Calculated properties

## orthorhombic CGe2Si2Sn [#44], [010] axis strained uniaxially by +1.6%
DFT (LDA) results
maximum first-shell C–neighbour separation r_max: 1.882 Å
mean strain normal to the load axis: -0.371 %

## orthorhombic CNNb2 [#74], [100] axis strained uniaxially by +1%
DFT-PBE results
maximum first-shell C–neighbour separation r_max: 2.238 Å
mean strain normal to the load axis: -0.273 %

## Ti4CN3 [C2/m], +0.8% uniaxial strain along [100]
DFT-PBEsol results
maximum first-shell C–neighbour separation r_max: 2.110 Å
mean strain normal to the load axis: -0.183 %

## orthorhombic CGeSiSn [#31], [001] axis strained uniaxially by +1%
DFT-PBEsol results
maximum first-shell C–neighbour separation r_max: 1.881 Å
mean strain normal to the load axis: -0.288 %